Calculated properties

r2SCAN+U predicts that triclinic V10Ca3O25 [P1] has a mean atomic volume of 12.6 A^3/atom.

DFT-r2SCAN predicts that the (110) surface of MnV2O5 [Cmcm] has a surface energy per unit area of 0.94 J/m^2.

DFT-r2SCAN predicts that rhombohedral In3ZnNa2 [R-3m] has a hyperbolic bandwidth of 0.00 eV, a C* of 5, a perceptual lightness L* of 92.6, a CIELAB a* of -2, a CIELAB yellow-blue coordinate b* of 5 and a smallest eigenvalue of the plasma frequency tensor of 4.68 eV.

Eliashberg theory (on r2SCAN's linear response, with PBEsol's spin-orbit correction) gives alpha-tantalum hemicarbide a Sommerfeld constant from r2SCAN with any spin-orbit coupling correction included of 1.68 mJ/(mol K²), an anisotropic Eliashberg Tc (r2SCAN, with any spin-orbit correction) of 0.0 K, a total EPC strength of 0.18, a superconducting critical temperature Tc (isotropic Migdal–Eliashberg, r2SCAN, with any spin–orbit coupling correction) of 0.0 K, a λ⟨ω²⟩ (r2SCAN, with any SOC correction) of 245 meV² and an ωln of 20.9 meV.